Computed values

## reaction of gaseous IrF6 with 8 Al(CH3)2Cl(g) to give solid IrAl, 4 Al(CH3)Cl2(g), 3 Al(CH3)F2(g) and 9 CH3(g)
RPBE//rev-vdW-DF2 results
remark: this method missed its lab check, putting depositions too far uphill
electronic reaction energy ΔE_r: 0.22 eV
ΔG_rxn (200 °C, each gas at 1 bar): -5.06 eV
ΔG_rxn (300 °C, each gas at 1 bar): -5.99 eV
ΔG_rxn (400 °C, each gas at 1 bar): -6.91 eV

## overall reaction Ru(PF3)5(g) + 15 HCHO(g) → Ru(s) + 15 CO(g) + 5 PH3(g) + 15 HF(g)
r2SCAN+rVV10//rev-vdW-DF2 results
remark: this method missed its lab check, putting depositions too far uphill
electronic reaction energy ΔE_r: 17.41 eV
ΔG_rxn (200 °C, each gas at 1 bar): 2.47 eV
ΔG_rxn (300 °C, each gas at 1 bar): -0.30 eV
ΔG_rxn (400 °C, each gas at 1 bar): -3.07 eV

## reaction Mo(N(CH3)2)4(g) + 20/3 O3(g) → Mo(s) + 8 CO2(g) + 12 H2(g) + 4 NO(g)
RPBE//rev-vdW-DF2 results
remark: this method missed its lab check, putting depositions too far uphill
electronic reaction energy ΔE_r: -35.48 eV
ΔG_rxn (200 °C, each gas at 1 bar): -47.64 eV
ΔG_rxn (300 °C, each gas at 1 bar): -49.72 eV
ΔG_rxn (400 °C, each gas at 1 bar): -51.81 eV

## reaction NbH3Cp2(g) + 2 Si2H6(g) → NbSi2(s) + 2 cyclo[CH(SiH3)CHCHCHCH](g) + 9/2 H2(g)
RPBE//rev-vdW-DF2 results
remark: this method missed its lab check, putting depositions too far uphill
electronic reaction energy ΔE_r: -0.71 eV
ΔG_rxn (200 °C, each gas at 1 bar): -2.79 eV
ΔG_rxn (300 °C, each gas at 1 bar): -3.18 eV
ΔG_rxn (400 °C, each gas at 1 bar): -3.58 eV